First-principles data

r²SCAN gives Y2MgZrO6 (P21/c) (at 300 K) a κ$_{L}$,a of 3.4 W m-1 K-1, a κ$_{L}$,b of 3.4 W m-1 K-1 and a lattice thermal conductivity along the c axis of 3.1 W m-1 K-1.
r²SCAN gives CuMg$_{2}$AlSe$_{4}$ (I$\bar{4}$2m, tetragonal) (T/K = 600) a lattice component of thermal conductivity (κ$_{l}$) of 2.4 W m-1 K-1, a κ$_{L}$ (isotopically pure) of 2.5 W m-1 K-1, a lattice contribution to the thermal conductivity with 100 nm grains of 1.6 W m-1 K-1, a lattice thermal diffusivity α$_{L}$ of 1.4 mm²/s, an isochoric volumetric heat capacity of 1.70 MJ/(m³ K) and a heat-capacity-weighted anharmonic linewidth (% of frequency) of 4.8.
r2SCAN+rVV10 predicts that PbHfS$_{3}$ (Pnma, orthorhombic) (T/K = 300) has a κ$_{L}$,a of 0.78 W m-1 K-1, a κ$_{L}$,b of 3.1 W m-1 K-1 and a lattice thermal conductivity along the c axis of 0.68 W m-1 K-1.
r2SCAN+U predicts that rhombohedral Zn2CoWO6 (R3) (at 300 K) has a κ$_{L}$,a of 2.3 W m-1 K-1, a κ$_{L}$,b of 2.3 W m-1 K-1 and a lattice thermal conductivity along the c axis of 2.2 W m-1 K-1.